r2SCAN gives PuTc4As2 (space group Cmmm) a states at Fermi level with spin-orbit coupling of 0.23 per eV per atom.